First-principles data

CrF3·2H2O (P21/c) by r2SCAN+U+rVV10 shifted to the HSE06 gap => absorption threshold for vertical transitions at α = 1 μm⁻¹ 6.15 eV, calculated blueshift of the absorption onset from the bandgap 0.67 eV, absorption threshold for vertical transitions at α = 10 μm⁻¹ 6.98 eV, direct absorption coefficient at 589 nm 0.00 per μm, ideal solar cell efficiency for a 0.5 μm thick absorber with direct absorption only 0.0 %
C6H8BrNO (P2_1/c, monoclinic) by r2SCAN+rVV10 shifted to the HSE06 gap => absorption threshold for vertical transitions at α = 1 μm⁻¹ 4.96 eV, calculated blueshift of the absorption onset from the bandgap 0.20 eV, absorption threshold for vertical transitions at α = 10 μm⁻¹ 5.01 eV, direct absorption coefficient at 589 nm 0.00 per μm, ideal solar cell efficiency for a 0.5 μm thick absorber with direct absorption only 0.0 %
LaGdCu2O2S2 (P4mm, tetragonal) by r2SCAN shifted to the HSE06 gap => absorption threshold for vertical transitions at α = 1 μm⁻¹ 2.82 eV, calculated blueshift of the absorption onset from the bandgap 0.06 eV, absorption threshold for vertical transitions at α = 10 μm⁻¹ 3.39 eV, direct absorption coefficient at 589 nm 0.00 per μm, ideal solar cell efficiency for a 0.5 μm thick absorber with direct absorption only 6.9 %
HgC3NH4Cl2 (P-1, triclinic) by r2SCAN+rVV10 shifted to the HSE06 gap => absorption threshold for vertical transitions at α = 1 μm⁻¹ 4.11 eV, calculated blueshift of the absorption onset from the bandgap 0.16 eV, absorption threshold for vertical transitions at α = 10 μm⁻¹ 4.71 eV, direct absorption coefficient at 589 nm 0.00 per μm, ideal solar cell efficiency for a 0.5 μm thick absorber with direct absorption only 0.0 %
KNdSiS4 (P2_1, monoclinic) by r2SCAN+rVV10 shifted to the HSE06 gap (remark: 4f levels left out) => absorption threshold for vertical transitions at α = 1 μm⁻¹ 3.70 eV, calculated blueshift of the absorption onset from the bandgap 0.11 eV, absorption threshold for vertical transitions at α = 10 μm⁻¹ 4.38 eV, direct absorption coefficient at 589 nm 0.00 per μm, ideal solar cell efficiency for a 0.5 μm thick absorber with direct absorption only 0.4 %
C7H10AgN3O3 (P-1, triclinic) by r2SCAN+rVV10 shifted to the HSE06 gap => absorption threshold for vertical transitions at α = 1 μm⁻¹ 3.81 eV, calculated blueshift of the absorption onset from the bandgap 0.09 eV, absorption threshold for vertical transitions at α = 10 μm⁻¹ 5.39 eV, direct absorption coefficient at 589 nm 0.00 per μm, ideal solar cell efficiency for a 0.5 μm thick absorber with direct absorption only 0.2 %
Rb2HfSb2O6 (C2/m, monoclinic) by r2SCAN+rVV10 shifted to the HSE06 gap => absorption threshold for vertical transitions at α = 1 μm⁻¹ 4.58 eV, calculated blueshift of the absorption onset from the bandgap 0.47 eV, absorption threshold for vertical transitions at α = 10 μm⁻¹ 4.68 eV, direct absorption coefficient at 589 nm 0.00 per μm, ideal solar cell efficiency for a 0.5 μm thick absorber with direct absorption only 0.0 %
NaEuCu2F8 (I422) by r2SCAN shifted to the HSE06 gap => absorption threshold for vertical transitions at α = 1 μm⁻¹ 4.13 eV, calculated blueshift of the absorption onset from the bandgap 0.04 eV, absorption threshold for vertical transitions at α = 10 μm⁻¹ 4.14 eV, direct absorption coefficient at 589 nm 0.00 per μm, ideal solar cell efficiency for a 0.5 μm thick absorber with direct absorption only 0.0 %